First-principles data

Crystal & Space group & System & Functional & Remark & Result \\
\hline
amorphous InGaZnO₄ cooled from the melt at 3 K/ps & - & Zn atom (bonded to 4 O; 3.51 Å from the defect) at an O vacancy with one H 3.6 Å away (charge -1; as H on metal; the missing O was bonded to 2 In and 1 Zn; the metals nearest to the vacant site are Zn at 1.4 Å, Ga at 1.5 Å, In at 2.4 Å, Zn at 2.9 Å and Zn at 3.5 Å) & r²SCAN & not checked against measurements; a learned potential made the glass; metals trap two of the electrons, and in HSE06 such forms are almost never as stable as charge +1; without the cell's charged background, about 0.2 eV higher per unit of positive charge; with the core hole its sign may differ & initial-state Zn 1s binding-energy shift (relative to its element's mean in the defect-free film) 0.01 eV; initial-state Zn 1s binding-energy shift (relative to the same atom without the defect) -0.54 eV \\
gallium(III) nitride (GaN) & P6₃mc & ordered alloy formed by replacing 1 out of every 8 Ga atoms with Mg, WZ structure, P3m1 Ga₇MgN₈ cell, charge state q = 0, tension ∥ [0001], other σij = 0 & r²SCAN & run without spin, though a magnetic state lies lower at the highest stress & distance between the Ga-N neighbours that the load stretches most (at 0% tensile strain) 1.968 Å; distance between the Ga-N neighbours that the load stretches most (at 1% tensile strain) 1.978 Å; distance between the Ga-N neighbours that the load stretches most (at 2.5% tensile strain) 1.995 Å; distance between the Ga-N neighbours that the load stretches most (at 5% tensile strain) 2.030 Å; distance between the Ga-N neighbours that the load stretches most (at 7.5% tensile strain) 2.077 Å; distance between the Ga-N neighbours that the load stretches most (at 10% tensile strain) 2.140 Å \\
cubic indium(III) arsenide (InAs) & F4̄3m & under [110] uniaxial compressive stress & r²SCAN & past the first instability in r2SCAN & transverse strain (perpendicular to the load and to [001], at 14% compressive strain) 0.9 %; transverse strain (perpendicular to the load and to [001], at 16% compressive strain) 1.1 %; transverse strain (perpendicular to the load and to [001], at 18% compressive strain) 1.9 %; transverse strain (perpendicular to the load and to [001], at 19% compressive strain) 2.8 %; transverse strain (perpendicular to the load and to [001], at 20% compressive strain) 5.2 % \\
a-In₂O₃ & - & reaction In-O + NH3 → In-NH2 + H-O of one molecule with one In-O bond, one representative bond of length 2.16 Å between the attacked In (bound to 6 O) and the departing O (bound to 4 In, at 100°, 110° and 127° to the bond) & transition-state theory on r2SCAN+rVV10 & not checked against measurements; a learned potential made the glass; other bonds change too; the search is unsure in glasses with a metal; includes the molecule's move from another atom, where it may react more easily; no tunnelling or back reaction & log10 of the rate constant in s⁻¹ (once the molecule is beside the bond, 400 °C) 10.2; log10 of the rate constant in s⁻¹ (once the molecule is beside the bond, 900 °C) 11.4 \\
HfZrO4 & Pc & vacancy of O next to a vacancy of Zr, on the O site with 1 Hf + 2 Zr neighbours at a mean 2.11 Å, net spin 0 μB at charge -2 and 1 μB at charge -3 & HSE & such values missed their lab check & relaxation energy (charge -2, from the geometry of charge -3) 1.19 eV; Huang Rhys factor (charge -2, from the geometry of charge -3) 35; effective phonon energy (charge -2, along the -2/-3 configuration coordinate) 29 meV; relaxation energy (charge -3, from the geometry of charge -2) 1.05 eV; Huang Rhys factor (charge -3, from the geometry of charge -2) 30; effective phonon energy (charge -3, along the -2/-3 configuration coordinate) 28 meV \\
m-hafnia & - & Si_Hf-S_O associate, charge +1, spin 1/2, on the O site with 4 Hf at a mean 2.20 Å, about C1 symmetry, nucleus: S with 1 Si at 2.18 Å, 1 O at 2.35 Å and 3 Hf at 2.57 to 2.76 Å, part of the defect and with the most spin & r2SCAN on HSE06 geometries & this charge is never the stable one; the sign means little, as η is near 1 & quadrupole coupling eQVzz/h of ³³S -24.1 MHz \\
Al(CH₃)₂ adsorbed on Al-terminated Al₃Ta(110) precovered with 5.7 I per nm² & - & periodic surface cell of 1.4 square nanometres & RPBE//rev-vdW-DF2 & the same calculation in rev-vdW-DF2 missed its lab check on clean surfaces; an adsorbed state may be short-lived & formation energy (against Al(s), CH4(g) and H2(g)) 0.76 eV \\
amorphous indium gallium zinc oxide with an atomic ratio of In:Ga:Zn = 2:1:2 & - & O atom (neighbours Ga at 1.88 Å (which has 4 O), In at 2.06 Å (4 O), In at 2.23 Å (6 O); 1.68 Å from the defect) at an O vacancy (charge +2; the missing O was bonded to 1 In, 1 Ga and 1 Zn; nearest metals Ga at 1.9 Å, Zn at 2.0 Å, In at 2.6 Å, Ga at 3.3 Å and Ga at 3.3 Å), 1 eV line broadening, absolute energy scale set by the measured peak of ZnO & LAK with a full core hole on r2SCAN geometries & such values missed their lab check; a learned potential made the glass; includes a lasting rearrangement of the glass & onset of the O K-edge absorption (where the cross-section reaches 0.25 Mb) 531.45 eV; centroid of the O K-edge absorption (over 528 to 548 eV) 538.38 eV; peak energy of the O K-edge absorption (1st of 2 peaks) 533.2 eV; peak energy of the O K-edge absorption (2nd of 2 peaks) 539.4 eV \\
4H-silicon carbide & P6₃mc & Cᵢ-P_C associate, C site with quasi-cubic stacking, spin magnetic moments of 1 μB in the +2 charge state and 0 μB in the +1 charge state, with the +1 state in a metastable atomic configuration & r²SCAN & the pair isn't bound at some charges; other motions may carry the capture; such barriers missed their lab check, and real ones can be far lower & Marcus capture barrier (electron capture at charge +2) 0.71 eV \\
interstitial B at the coincidence interface of Si-terminated CoSi2(111) with N-terminated wurtzite AlN(000-1) & - & 1 solute per 1.10 nm², 9:13 surface unit cell match, twist angle 13.9°, AlN strain 0.7% and 0.7% & r²SCAN & not checked against measurements; an idealized interface, with no sites tried inside the AlN; it's nearly two separate defects in one place; may depend strongly on the coverage; on the faces it's nearly two separate defects; the conductor would break within itself first; includes a transfer of charge that parted faces wouldn't have & free-surface segregation energy from its most stable form, which pushes one Co off its site into an interstice, in bulk CoSi2 (negative if bound) (solute on the AlN fracture surface) -4.75 eV \\
tetragonal copper dialuminide (CuAl₂) & I4/mcm & pair of substitutional manganese (replacing copper) and interstitial carbon atoms, θ-type cell of 96 sites, r = 3.99 Å, 1 common host neighbour, 4 Al around C & r²SCAN & - & change in the relaxation volume on pairing -0.5 Å³; largest displacement of a host atom 0.24 Å; Bader charge of Mn -1.97 e; shortest Mn-Cu distance 2.41 Å; displacement of Mn off the lattice site 0.03 Å; Bader charge of C -2.62 e \\
amorphous indium gallium zinc oxide with an atomic ratio of In:Ga:Zn = 5:1:3 & - & O atom (bonded to 1 In, 1 Ga and 2 Zn; 3.06 Å from the defect) at an O vacancy holding one H (charge -1; as H on metal; the missing O was bonded to 2 In and 2 Zn; nearest metals In at 1.6 Å, In at 2.0 Å, Zn at 2.1 Å, Zn at 3.2 Å and Zn at 3.5 Å) & r²SCAN & such values missed their lab check; a learned potential made the glass; metals trap two of the electrons, and in HSE06 such forms are almost never as stable as charge +1 & quadrupole coupling C_Q of ¹⁷O -3.43 MHz; field-gradient asymmetry η 0.31 \\
the reaction CH3OH* → CH3O* + H* on Si/Ti-terminated C54-TiSi2(131) (axes a < b < c) & - & - & harmonic transition-state theory on rev-vdW-DF2 & this method missed its lab check on barriers & log10 of the forward rate constant in s⁻¹ (200 °C) 10.1; log10 of the forward rate constant in s⁻¹ (300 °C) 10.7; log10 of the forward rate constant in s⁻¹ (400 °C) 11.0; log10 of the backward rate constant in s⁻¹ (300 °C, per site at unit coverages) 2.5; log10 of the reaction probability per collision from the gas (300 °C) 0.0 \\
amorphous Ga-Zn-O with Ga:Zn = 1:1 & - & Zn atom (bonded to 4 O; 3.58 Å from the defect) at interstitial H (charge -1; as a hydroxyl; nearest metals Zn at 2.4 Å, Zn at 2.5 Å, Ga at 2.6 Å, Ga at 2.7 Å and Zn at 2.7 Å) & LAK on r2SCAN geometries & such values missed their lab check; a learned potential made the glass; metals trap two of the electrons; includes a lasting rearrangement of the glass & quadrupole coupling C_Q of ⁶⁷Zn 27.0 MHz \\
V_N–2H complex near the Si₃N₄/Si(001) interface & - & distance from interface 1 into the amorphous Si₃N₄: 0.3 Å & HISS & one site in one model; one charge is only metastable; the passivant doesn't stay bonded at the defect; a nearby site is lower; a lower state of another sort isn't counted; includes a wider rearrangement of the stack; the same calculation in HSE06 missed its lab check & transition level above valence band of Si (+1/0) 2.31 eV \\
gas-phase proton-transfer reaction Rh(NH₂)₃F₃ + NH₃ → Rh(NH₂)₄F₂ + HF & - & - & r2SCAN-D4//ωB97X-D3(BJ) & the same calculation in ωB97M-V missed its lab check on transition metals' reaction enthalpies; spin-contaminated & reaction enthalpy at 298 K -6.0 kJ/mol \\